surface reaction MoOF₄_ads → MoOF₃_ads + F_ads on Mo(110) with 23.2 × 10¹⁴ cm⁻² of preadsorbed B, 1.12 nm² cell by rev-vdW-DF2 (remark: this method missed its lab check on clean surfaces' barriers; DFT didn't follow the whole path; it binds differently on the clean surface) → coverage-induced shift of the transition-state energy from its clean-surface value, both relative to the gas phase 3.00 eV
silicon substituted for carbon near the interface of Al₂O₃ with the (0001) face of 4H-SiC, 0.5 Å into the 4H-SiC from interface 2, the C face, (000-1), of 4H-SiC against Al2O3, at a site bonded to 1 O + 3 Si, Fermi level at the VBM of 4H-SiC, against Si and graphite by HSE06 hybrid DFT (remark: one site in one model; involves a charge that breaks a bond of the interface's own; not checked against measurements) → E_f (q = -2) 4.08 eV
the aqueous cleavage of the Si-O bond of Si(OH)3-OSO2OH (a cluster model of SiO2 in sulfuric acid) by water (helped by NH3), 3 further explicit waters, etchant at 1 mol/L, associative path by r²SCAN-D4/SMD//B3LYP-D4 (remark: this method missed its lab check; the change with temperature is unreliable) → log10 of the pseudo-first-order Eyring rate constant per bond in s⁻¹ at 80 °C and 1 mol/L etchant 7.9
wurtzite BeO (P6₃mc), W_Be by r2SCAN meta-GGA → net atomic charge of W from Bader analysis, defect charge state +4 3.07 e, net atomic charge of W from Bader analysis, defect charge state +3 2.72 e, net atomic charge of W from Bader analysis, defect charge state +2 2.31 e, net atomic charge of W from Bader analysis, defect charge state 0 1.27 e, net atomic charge of W from Bader analysis, defect charge state -1 0.70 e, net atomic charge of W from Bader analysis, defect charge state -2 -0.03 e
CH₃O adsorbed on Ru(101̄5) with a precoverage of 5.9 C₂H₅ nm⁻², 1.35 nm² cell by r²SCAN+rVV10//rev-vdW-DF2 (remark: the same calculation in rev-vdW-DF2 missed its lab check on clean surfaces; the layer rearranges into a higher form than its reference, and a lower one may exist; the layer has a lower arrangement that the search missed; the search may have missed a lower arrangement of the layer) → formation energy relative to CH₄(g), H₂O(g) and H₂(g) 0.83 eV, change in E_ads with respect to the pristine surface (positive = less strongly bound) 0.88 eV
amorphous In-Ga-Zn-O (In:Ga:Zn = 1:2:1), O atom (bonded to 1 In, 1 Ga and 1 Zn; 3.06 Å from the defect) at an O vacancy holding one H (charge +1; as H on metal; the missing O was bonded to 2 In and 1 Ga; nearest metals Ga at 1.9 Å, In at 2.3 Å, In at 2.3 Å, Zn at 3.0 Å and In at 3.7 Å) by LAK on r²SCAN geometries (remark: such values missed their lab check; a learned potential made the glass) → ¹⁷O NMR quadrupolar coupling parameter C_Q 4.87 MHz
MgO, Ti_Mg-B_Mg complex, charge 0, spin 3/2, about C1 symmetry, nucleus: O with 1 B at 1.54 Å and 5 Mg at 2.08 to 2.33 Å, 4.44 Å from the atom with the most spin by r²SCAN on HSE06 geometries (remark: a state with opposed spins is lower; the ground state is unsure; in a test radical the isotropic part was over 25% off the all-electron value) → isotropic ¹⁷O hyperfine constant A_iso -23.8 MHz, axial component of the ¹⁷O hyperfine tensor, (A∥ − A_iso)/2 -2.02 MHz
amorphous In-Ga-Zn-O (In:Ga:Zn = 2:3:1), O atom (bonded to 1 In and 2 Ga at 1.84 to 2.10 Å) (the higher in coupling of 2 such), defect-free, quenched sample 4 by r²SCAN with semicore states (remark: such values missed their lab check; a learned potential made the glass) → ¹⁷O NMR quadrupolar coupling parameter C_Q 4.62 MHz
OH-terminated m-ZrO₂(001) (7.5 bridging OH nm⁻²), surface Zr atom (bonded to 6 O, and to O of the adsorbate; 1.1 Å below the adsorbate-free surface's top heavy atom) beside the adsorbed product of the step O-Hf(C5H5)(NMe2)2* + H2O → O-Hf(C5H5)(NMe2)(OH)* + HNMe2 (earlier: HfCp(NMe2)3 binds at O-H and loses NMe2 as HNMe2), coverage 0.93 per nm² by r²SCAN on r²SCAN+rVV10 geometries (remark: the product may have lower forms; less sure, as electrons probably drifted into a level that the hole pulls down) → q_Bader(Zr) with the core hole (hole charge included) 2.70 e
reconstructed F-terminated amorphous SiO₂, one impact of a neutral 50 eV Ar atom, incident along the normal, on a line that passes 0.56 Å from F 1.4 Å below the top and 0.92 Å from Si 2.3 Å below the top, slab at 0 K by r²SCAN molecular dynamics (remark: the slab is thin for this impact; one trajectory, not a mean; a learned potential made the glass) → maximum depth d_max of Ar below the topmost host atom (negative above it) 1.67 Å
free-standing (1̄11) slab of monoclinic (P21/c) HfO₂ with 6 cation layers, with 2 H2O taken up on each face, doped with 2 N for O and 1 O vacancy per 44 Å² cell, dopants in the second cation layer by LDA on r²SCAN+rVV10 geometries (remark: not checked against measurements; sensitive to the arrangement of H) → ΔE_vac(doped) − ΔE_vac(undoped) with ΔE_vac taken as dopant-side face minus far face 0.28 eV
HfSiO4 (I41/amd), Ti on Hf's site next to a vacancy of Hf, charge -1, spin 1/2, about C1 symmetry, nucleus: Ti with 7 O at 1.81 to 2.15 Å, part of the defect, 4.0 Å from the atom with the most spin by r²SCAN on HSE06 geometries (remark: not checked against measurements; this charge is never the stable one) → CQ(⁴⁷Ti) -51.1 MHz
TaSi₂ (P6₂22), diffusion of interstitial cadmium by optB86b-vdW on r²SCAN geometries (remark: not checked against measurements) → migration barrier Em (∥ [001]) 1.17 eV, activation energy for migration in three dimensions 1.19 eV, solution energy at the highest saddle point, relative to bulk Cd 7.11 eV
reaction Ir(acac)(CO)2* → Ir(acac)(CO)* + CO* on Ir(211) precovered with 1.6 acac per nm², 1.82 nm² cell, acac: acetylacetonate by rev-vdW-DF2 (remark: this method missed its lab check on clean surfaces' barriers; the layer has a lower arrangement that the search missed; the layer rearranges into a higher form than its reference, and a lower one may exist; the search may have missed a lower arrangement of the layer) → ETS relative to the gas-phase reactant -3.41 eV, coverage-induced shift of the transition-state energy from its clean-surface value, both relative to the gas phase 0.92 eV
Al(CH₃)F₂ on Pt(111) by optB88-vdW//rev-vdW-DF2 (remark: the same calculation in rev-vdW-DF2 missed its lab check; a bond is so stretched that an adsorbate may be little more than its pieces) → chemisorption or physisorption energy (negative if bound) -1.78 eV, formation energy ΔEf with respect to solid aluminum and gaseous CH₄, HF and H₂ -4.12 eV
AlN, Pt_Al, charge -1, spin 1, about Cs symmetry, nucleus: Al with 4 N at 1.82 to 1.90 Å, 3.04 Å from the atom with the most spin, mean of 2 alike by HSE06 hybrid DFT (remark: the isotropic part lacks core polarization) → ²⁷Al isotropic hyperfine coupling constant 6.07 MHz, ²⁷Al dipolar hyperfine coupling b (A∥ = a_iso + 2b) 0.51 MHz
bare Ni(111) substrate, ordered monolayer of the carboxylic acid C13H10O2 (R-COOH → RCOO* + ½ H2, R = biphenyl-4-yl), 4.81 molecules per nm², 2 per cell by r²SCAN+rVV10 on rev-vdW-DF2 geometries (remark: this kind of calculation missed its lab check; such changes were mostly too negative) → work function shift relative to the uncoated surface -1.69 eV
wurtzite InN (P63mc), Ta on In's site, charge +2 by r2SCAN meta-GGA → d(Ta–N) for the 4 closest N atoms 1.97 Å, spring constant along the Ta–N axis for each of the 4 nearest N atoms 15.7 eV/Å²
antipolar Pbca-HfO₂ with 6.25% of the host cations replaced by holmium and 1.56% of the oxygen sites left vacant to compensate, stress-free, one quasi-random Hf30Ho2O63 cell by r²SCAN+rVV10 → cell volume per cation 33.31 Å3
Al₃Hf (I4/mmm), 0.2 at.% excess Al, D022 structure by RPBE + dilute-defect thermodynamics (remark: the same calculation in r2SCAN missed its lab check on diffusion in compounds; a lower path may exist) → Q_eff (E_f + Em) for diffusion via Hf interstitials, ⊥ c, 300 °C 4.74 eV
amorphous In-Ga-Zn-O (In:Ga:Zn = 1:4:1), O atom (bonded to 2 In and 1 Ga; 2.91 Å from the defect) at interstitial H (charge -1; as H on metal; nearest metals Ga at 1.5 Å, Ga at 2.6 Å, Ga at 2.6 Å, In at 2.9 Å and Zn at 3.2 Å) by HSE06 on r²SCAN geometries (remark: such values missed their lab check; a learned potential made the glass; usually not the lowest form at this charge; includes a lasting rearrangement of the glass) → ¹⁷O NMR quadrupolar coupling parameter C_Q 5.71 MHz
chlorine-passivated Si₀.₅Ge₀.₅(100)-2×1 surface (one Cl on each dimer atom), surface Si atom (bonded to 3 Ge, and to O of the adsorbate; 3.3 Å below the adsorbate-free surface's top heavy atom) beside reacted RuO4 (split into O2Ru (on Ge and Si), O (on Ge and Si) and O (on Si)), coverage 0.82 per nm² by r²SCAN on r²SCAN+rVV10 geometries (remark: one random arrangement of the alloy; other products may be lower) → ground-state partial charge on Si from Bader analysis 1.09 e, q_Bader(Si) with the core hole (hole charge included) 0.34 e
fluorinated monoclinic ZrO2(-111), with 18.0 F per nm², reaction Zr* + 4 F* + 2 HNMe2(g) → Zr vacancy + ZrF2(NMe2)2(g) + 2 HF(g) at a top Zr atom (originally bonded to 6 F; already out on the surface, 6.4 Å from its lattice site), in a rebuilt form of the surface, 1.33 nm² cell by rev-vdW-DF2//r²SCAN+rVV10 (remark: r2SCAN+rVV10 missed its lab check on which materials etch; the surface has many rebuilt forms, and lower ones may exist; the surface is metastable, as it has a lower form) → energy change of the overall reaction per etched atom 4.23 eV
the reaction Al(CH3)2Cl* → Al(CH3)2* + Cl* on Al-terminated Al3Ta(110) precovered with 5.7 I per nm², 1.4 nm² cell by harmonic transition-state theory on RPBE//rev-vdW-DF2 (remark: the layer rearranges into a higher form than its reference, and a lower one may exist; any barrier to entering the layer is left out; may be too fast, as any rise to the separated fragments isn't counted) → log10(reaction probability per collision from the gas) at 300 °C, site blocking by the layer ignored -11.7
C dangling bond (backed by three C, a C on a Si site of the top layer) with added O near the interface of SiO2 on the polar faces of 4H-SiC (model 4), 1.1 Å into the 4H-SiC from interface 1, the Si face, (0001), of 4H-SiC against SiO2 by r2SCAN meta-GGA (remark: one site in one model; the site was built around H, so may be tight; a lower structure may be missing; the defect moves or rebonds away from this site; its depth differs with its charge; not checked against measurements) → energy released on binding a free O atom, with the defect in charge state -1 both before and after 6.16 eV, binding energy with respect to free atomic oxygen for a Fermi level at the 4H-SiC conduction-band edge (positive means favourable) 5.89 eV
oxidative reaction between the HO₂⁻ ion and the Ge–H bond of Ge(SiH₃)₂(OH)–H (model cluster for SiGe) in aqueous medium, 3 further explicit waters, etchant at 1 mol/L, one-step oxidation by ωB97M-V/SMD//B3LYP-D4 (remark: this method missed its lab check; probably too high, as this functional overestimates saddles with a long O-O bond) → activation Gibbs energy ΔG‡ with respect to separated reactants, Ge–O and H–O bonds forming, Ge–H and O–O bonds breaking, H transfer, 25 °C 112.9 kJ mol⁻¹
wurtzite-structure AlN containing 16.7 at.% calcium and 16.7 at.% silicon relative to total cations, (0001) film at 0% biaxial strain, one quasi-random Al32Ca8Si8N48 cell, uniform polarization reversal through the layered hexagonal structure by r2SCAN meta-GGA (remark: the same calculation in r2SCAN+rVV10 missed its lab check; real films switch at far lower fields) → intrinsic Ec from the steepest slope of the path (forward) 42.3 MV/cm, theoretical intrinsic coercivity from the steepest slope of the polarization-reversal path, backward 44.0 MV/cm
AlN:Mg,Zr (8.33 and 8.33 cat%, respectively), layered hexagonal structure with the layers fixed flat, clamped to the wurtzite phase's (0001) plane at -2% biaxial strain, one quasi-random Al40Mg4Zr4N48 cell by r²SCAN+rVV10 (remark: the same calculation in HSE06 missed its lab check) → calculated bandgap energy (counting any defect levels) 2.10 eV
amorphous In-Ga-Zn-O (In:Ga:Zn = 3:1:1), In atom (bonded to 6 O; 3.65 Å from the defect) at an O vacancy holding two H (charge 0; as two H on metals; the missing O was bonded to 2 In and 1 Ga; nearest metals In at 1.8 Å, Ga at 2.0 Å, In at 2.9 Å, Zn at 3.1 Å and In at 3.3 Å) by HSE06 on r²SCAN geometries (remark: such values missed their lab check, which had only other elements; a learned potential made the glass; includes a lasting rearrangement of the glass) → ¹¹⁵In C_Q 155 MHz
a single Au adatom at a close-packed step of Rh(100) by transition-state theory on RPBE with PBEsol's prefactor (remark: the same calculation in r2SCAN+rVV10 missed its lab check on barriers) → rate constant k(25 °C) per path for terrace hops 20000 s⁻¹, rate constant k(100 °C) per path for terrace hops 800000 s⁻¹, rate constant k(250 °C) per path for terrace hops 5.5e+07 s⁻¹, rate constant k(400 °C) per path for terrace hops 5.7e+08 s⁻¹
pristine wurtzite ZnO(101̄0), F atom (in F5W; bonded to W; F-W 1.87 Å) of the adsorbed product of the step WF6 → WF5* + F*, coverage 0.75 per nm² by PBEsol ΔSCF on r²SCAN+rVV10 geometries (remark: its lab check passed, but had no case like this; the product may have lower forms; less sure, as electrons probably drifted into a level that the hole pulls down) → F 1s binding energy (referenced to the vacuum level of the adsorbate-free surface, calibrated to one measured line) 690.16 eV
amorphous ternary oxide containing indium and zinc in a mole ratio of 1 to 3, O atom (bonded to 2 In and 1 Zn at 1.90 to 2.12 Å), defect-free, quenched sample 5 by r²SCAN with semicore states (remark: such values missed their lab check; a learned potential made the glass) → ¹⁷O NMR quadrupolar coupling parameter C_Q -3.03 MHz